DFT results

Task: estimate the PBE result for Li2O3Si (Cmc2_1).
Answer: electron effective mass 0.57 m_0

Task: estimate the PBE result for Na6OS5 (P31m) (-1.5% (0001) biaxial strain, out-of-plane dimension fixed).
Answer: direction-averaged optical dielectric constant 3.661 and direction-averaged n(0) 1.913

Q: What does PET-OMat-S+D3(BJ) (machine-learned potential) give for GeO4Ti (Cmmm)?
A: The V/N is 10.1 Å³/atom.

Task: estimate the PBEsol result for ordered In0.25Sc0.75N (C2/m).
Answer: calculated direct band gap 1.381 eV

Q: What does PBE give for PtSiV6 (Pm-3) (biaxial ε∥ = -0.75%, (001) plane)?
A: The D_calc is 8.217 g/cm^3, the mean nearest-neighbor separation is 2.403 Å, the smallest first-neighbour distance of silicon is 2.632 Å, the distance from Si to its farthest first-shell neighbor is 2.656 Å and the strain perpendicular to the (001) plane is 0.620 %.

Q: What does PBE give for ordered Ga0.5Al0.5Sb (P-4m2)?
A: The D_calc is 4.685 g/cm^3, the mean nearest-neighbor separation is 2.695 Å, the lattice parameter along the a axis is 4.408 Å, the unit-cell edge length c is 6.206 Å and the average Sb-site bond length (4 nearest neighbors) is 2.695 Å.

Task: estimate the PET-MAD-S 1.6 (machine-learned potential) result for 4H-SiC (P63mc).
Answer: elastic modulus C44 147.7 GPa
When it is measured, the C44 is 163 GPa (4H, 300 K).

Task: estimate the PBE+U result for MnO6Sc3 (Cmc2_1).
Answer: formation enthalpy -3.38 eV per atom

Q: What does SevenNet-l3i5 (machine-learned potential) give for ordered Ge0.75Sn0.25 (P-3m1) (biaxial ε∥ = -0.8%, (0001) plane)?
A: The V/N is 26.4 Å³/atom.

Task: estimate the rVV10 result for MgO2Sn (P4mm) (fixed CdSnO2 cell).
Answer: calculated direct band gap 1.896 eV

Q: What does SCAN give for B2CoFe (Pmc2_1) (biaxial ε∥ = -1.2%, (001) plane)?
A: The total magnetic moment per atom is 0.29 μ_B/atom.

Task: estimate the PBE0@PBE result for rock-salt ClCs (Fm-3m) (pressure: 2 GPa).
Answer: calculated bandgap energy 7.16 eV
In the lab, ClCs (Pm-3m) at ambient pressure shows a band gap of 8.3 eV.

Task: estimate the PBE+U result for Li2VP2O8 (Cc).
Answer: highest spin magnetic moment among all atomic sites 1.040 μ_B

Q: What does PW91 give for C2MoTiV (R3m) (remark: doubtful: it includes the strain energy of another functional's geometry)?
A: The formation enthalpy is -0.56 eV per atom.

Q: What does RPBE+D3 give for AlGa5N6 (P-6m2)?
A: The hole eff. mass (directional harmonic avg.) is 1.746 m_0.

Q: What does revPBE give for In2AlAs2Sb (Imm2)?
A: The V/N is 30.7 Å³/atom.